Computed values

DFT-PBEsol predicts that SnCoMnTi [F$\bar{4}$3m, no. 216] has a density of states within about 0.2 eV of the Fermi level of 0.306 states/eV per atom, a mean Fermi velocity of 1.520 10⁵ m/s, a shear modulus (Hill average) of 104.8 GPa, a Young's modulus (Hill average) of 267.3 GPa, an elastic constant C11 of 332.8 GPa and an elastic constant C12 of 130.7 GPa.